Task: estimate the DFT (PBE) result for a sheet of Hf2ZrS6.
Answer: ionization energy 6.33 eV

Task: estimate the DFT (PBE) result for a Pb1 Se1 Sn1 Te1(11-20) slab in R3m, rhombohedral (film thickness 8.7 Å) (remark: doubtful: it includes the strain energy of another functional's geometry).
Answer: surface formation energy 0.21 J/m^2

Q: What does rev-vdW-DF2 give for a sheet of Ni2P2S3Te3 in Cm (2 layers)?
A: The mean NN distance is 2.244 angstrom, the out-of-plane distance between the outermost atoms is 9.609 angstrom and the mean interlayer distance is 6.358 angstrom.

Q: What does DFT (r2SCAN) give for ordered In0.5Al1.5O3 in R3, rhombohedral?
A: The formation energy is -2.88 eV per atom.